Formula; Symmetry; System; Method; Remark; Isotropic ²⁵Mg hyperfine coupling a [MHz]; Axial ²⁵Mg hyperfine coupling b (A∥ = a + 2b) [MHz]
MgO; Fm-3m; vacancy of Mg, charge +2, spin 2, about D4h symmetry, nucleus: Mg with 6 O at 2.07 to 2.14 Å, 2.14 Å from the atom with the most spin, mean of 8 alike; DD-PBE0 on HSE06 geometries; "HSE06, which gave the structure, may spread the hole too far; the isotropic part lacks core polarization"; 0.66; -0.06
α-quartz silicon dioxide; P3₂21; complex formed by a nitrogen dopant on an oxygen site and a magnesium dopant on a silicon site, charge +2, spin 1/2, about C1 symmetry, nucleus: Mg with 4 O at 1.82 to 2.14 Å, part of the defect, 2.88 Å from the atom with the most spin; r²SCAN on HSE06 geometries; the isotropic part lacks core polarization; -2.88; -0.33
bixbyite In2O3; Ia-3; F on O's site next to Mg on In's site, charge +1, spin 1/2, on the In site with 6 O at a mean 2.18 Å, about C1 symmetry, nucleus: Mg with 5 O at 2.07 to 2.22 Å and 1 F at 2.14 Å, part of the defect, 2.22 Å from the atom with the most spin; r²SCAN on HSE06 geometries; the isotropic part lacks core polarization; 1.66; -0.16
rutile SnO2; P42/mnm; Mg on Sn's site, charge +1, spin 3/2, about Cs symmetry, nucleus: Mg with 6 O at 1.96 to 2.22 Å, part of the defect, 2.18 Å from the atom with the most spin; HSE06; "a lower, rearranged state exists; the ground state is unsure; the isotropic part lacks core polarization"; 1.62; 0.04